Q: What does r2SCAN give for an O vacancy near the SiO2/Si0.75Ge0.25(001) interface, with Si0.75Ge0.25 strained to Si (5.7 Å into the amorphous SiO2 from interface 1, total charge 0, reaction: Si-Si + H2 → Si-H + H-Si) (remark: one path at one site in one model; only H's modes are counted; not checked against measurements)?
A: The zero-point correction to the forward barrier (with hydrogen) is -0.032 eV, the zero-point correction to the forward barrier (with deuterium) is -0.023 eV, the zero-point correction to the reverse barrier (with hydrogen) is -0.103 eV, the zero-point correction to the reverse barrier (with deuterium) is -0.073 eV, the zero-point correction to the reaction energy (with hydrogen) is 0.071 eV and the zero-point correction to the reaction energy (with deuterium) is 0.050 eV.

Task: estimate the r2SCAN result for oxygen vacancy (V_O) close to the interface between amorphous HfO2 and amorphous In3GaZn2O8 (1.4 Å into the amorphous HfO2 from interface 2, total charge +1, reaction: H in the O vacancy → the vacancy + H on a nearby anion) (remark: one path at one site in one model; only H's modes are counted; not checked against measurements).
Answer: zero-point correction to the forward barrier (with hydrogen) -0.070 eV, zero-point correction to the forward barrier (with deuterium) -0.050 eV, zero-point correction to the reverse barrier (with hydrogen) -0.179 eV, zero-point correction to the reverse barrier (with deuterium) -0.127 eV, zero-point correction to the reaction energy (with hydrogen) 0.109 eV and zero-point correction to the reaction energy (with deuterium) 0.077 eV

Q: What does r2SCAN give for a Si dangling bond bonded to two C atoms and one N atom near the interface between nitrided SiO2 and 4H-SiC(11-20) (0.6 Å into the 4H-SiC from interface 1, total charge 0, reaction: Si• + HF → Si-F + H) (remark: one path at one site in one model; the products have a lower arrangement; only H's modes are counted; not checked against measurements)?
A: The zero-point correction to the forward barrier (with hydrogen) is -0.180 eV, the zero-point correction to the forward barrier (with deuterium) is -0.127 eV, the zero-point correction to the reverse barrier (with hydrogen) is 0.003 eV, the zero-point correction to the reverse barrier (with deuterium) is 0.002 eV, the zero-point correction to the reaction energy (with hydrogen) is -0.183 eV and the zero-point correction to the reaction energy (with deuterium) is -0.130 eV.

Q: What does r2SCAN give for non-defect In-O bond near the interface of a-InGaZnO4 covered by a-Al2O3 (2.0 Å into the amorphous InGaZnO4 from interface 1, total charge 0, reaction: among the atoms of In-O + HF, a step that breaks In-O, In-O, In-O, In-O, Zn-O, O-Al and O-H and forms In-O, In-O, In-F, In-O, O-Al, O-Al and O-H) (remark: one path at one site in one model; a more direct path may be much lower; only H's modes are counted; not checked against measurements)?
A: The zero-point correction to the forward barrier (with hydrogen) is -0.065 eV, the zero-point correction to the forward barrier (with deuterium) is -0.046 eV, the zero-point correction to the reverse barrier (with hydrogen) is -0.064 eV, the zero-point correction to the reverse barrier (with deuterium) is -0.045 eV, the zero-point correction to the reaction energy (with hydrogen) is -0.001 eV and the zero-point correction to the reaction energy (with deuterium) is 0.000 eV.